Computed values

| crystal | space group | system | method | result |
|---|---|---|---|---|
| ZrBa$_2$Se$_2$S$_2$ | I4/mmm, no. 139 | holes | HSE06 + spin-orbit coupling | peak relaxation-time-normalized power factor at 300 K 16 ×10¹⁰ W/(m K² s); peak relaxation-time-normalized power factor at 600 K 36 ×10¹⁰ W/(m K² s); peak relaxation-time-normalized power factor at 900 K 45 ×10¹⁰ W/(m K² s) |
| chalcopyrite magnesium silicon arsenide | I$\bar{4}$2d, no. 122 | - | r2SCAN | heat capacity per unit mass at constant volume and 298 K 0.437 kJ/(kg K) |
| Cu2GaAlTe4 | I-42m | at 600 K | r²SCAN+rVV10 | κ$_L$ along a in a single 100 nm grain 3.2 W/(m K); lattice thermal conductivity along the b axis within a single 100 nm grain 3.2 W/(m K); c-axis lattice thermal conductivity of a single 100 nm grain 2.4 W/(m K) |
| TaLa$_2$KO$_6$ | C2/m, no. 12 | - | r2SCAN | phonon free energy F$_{ph}$(50 K) 56 meV atom⁻¹; phonon free energy F$_{ph}$(100 K) 54 meV atom⁻¹; phonon free energy F$_{ph}$(200 K) 41 meV atom⁻¹; phonon free energy F$_{ph}$(298 K) 21 meV atom⁻¹; phonon free energy F$_{ph}$(600 K) -80 meV atom⁻¹; phonon free energy F$_{ph}$(1000 K) -270 meV atom⁻¹ |